DFT results

V₂Pd₈NiRu (C2/m), under uniaxial strain of +2.4% in the [010] direction, other dimensions fixed | r2SCAN meta-GGA (remark: without LO-TO splitting) | highest Γ-point phonon frequency: 233 cm⁻¹
Cu₈PdPt (P4/m), same cell size and shape as Ir₈PdPt | r2SCAN meta-GGA (remark: without LO-TO splitting) | highest Γ-point phonon frequency: 149 cm⁻¹
WSi (P4/nmm) | DFT-LDA (remark: without LO-TO splitting) | highest Γ-point phonon frequency: 385 cm⁻¹
ZnIn₂Se₄ (P4̄2m) | r2SCAN meta-GGA (remark: without LO-TO splitting) | highest Γ-point phonon frequency: 213 cm⁻¹
Sn₂Si₇C (R3m), +0.75% (0001) biaxial strain | DFT (PBEsol) (remark: without LO-TO splitting) | highest Γ-point phonon frequency: 715 cm⁻¹
SbSO (I4/mmm), +2% uniaxial strain along [110] | HSE06 hybrid DFT (remark: without LO-TO splitting) | highest Γ-point phonon frequency: 539 cm⁻¹
Sn₃InO (Pm3̄m), +2% (001) biaxial strain | r2SCAN meta-GGA (remark: without LO-TO splitting) | highest Γ-point phonon frequency: 73 cm⁻¹
Ge₃Si₅ (R3m), -0.8% uniaxial deformation along [0001] | GFN1-xTB (tight binding) (remark: without LO-TO splitting) | highest Γ-point phonon frequency: 442 cm⁻¹
TaNbGe₃As (Cm) | DFT (PBEsol) (remark: without LO-TO splitting) | highest Γ-point phonon frequency: 268 cm⁻¹
LiGaGeSeS₃ (P1) | DFT (PBEsol) (remark: without LO-TO splitting) | highest Γ-point phonon frequency: 380 cm⁻¹
Y2AgF8 (C2/m), on the lattice of La2AgF8 | r2SCAN meta-GGA (remark: without LO-TO splitting) | highest Γ-point phonon frequency: 408 cm⁻¹
BaGa₃Cd (I4mm) | PET-OMAD-S (machine-learned potential) (remark: without LO-TO splitting) | highest Γ-point phonon frequency: 165 cm⁻¹